Computed values

r2SCAN predicts that MgCoAl4 [Pmma] has a shear modulus of 59.3 GPa, a Young's modulus of 147 GPa, a Poisson ratio of 0.24, a density of 3.30 g/cm³, a hydrostatic bulk modulus of 93.6 GPa and a universal anisotropy index of 0.23.
r2SCAN predicts that rhombohedral Zr2Hf2C3O [No. 166] has a shear modulus of 159 GPa, a Young's modulus of 386 GPa, a Poisson ratio of 0.21, a density of 9.75 g/cm³, a hydrostatic bulk modulus of 225 GPa and a universal anisotropy index of 0.04.
r2SCAN predicts that monoclinic MnSr5N5 [No. 12] has a shear modulus of 25.8 GPa, a Young's modulus of 65.7 GPa, a Poisson ratio of 0.27, a density of 4.02 g/cm³, a hydrostatic bulk modulus of 46.9 GPa and a universal anisotropy index of 0.97.
r2SCAN predicts that tetragonal Co2ZrY [No. 123] has a shear modulus of 59.0 GPa, a Young's modulus of 148 GPa, a Poisson ratio of 0.25, a density of 6.90 g/cm³, a hydrostatic bulk modulus of 100 GPa and a universal anisotropy index of 0.14.
r2SCAN+rVV10 gives monoclinic CuPS4 [No. 15] a shear modulus of 7.4 GPa, a Young's modulus of 19.5 GPa, a Poisson ratio of 0.31, a density of 2.56 g/cm³, a hydrostatic bulk modulus of 11.1 GPa and a universal anisotropy index of 21.
r2SCAN gives NbWSi4 [C2/m] a shear modulus of 169 GPa, a Young's modulus of 398 GPa, a Poisson ratio of 0.18, a density of 7.69 g/cm³, a hydrostatic bulk modulus of 203 GPa and a universal anisotropy index of 0.63.
r2SCAN gives monoclinic YLuSi2O7 [No. 5] a shear modulus of 66.1 GPa, a Young's modulus of 173 GPa, a Poisson ratio of 0.31, a density of 5.11 g/cm³, a hydrostatic bulk modulus of 149 GPa and a universal anisotropy index of 1.3.
r2SCAN+U gives Ta3V(PO4)6 [P1] a shear modulus of 44.4 GPa, a Young's modulus of 111 GPa, a Poisson ratio of 0.25, a density of 4.03 g/cm³, a hydrostatic bulk modulus of 68.0 GPa and a universal anisotropy index of 1.5.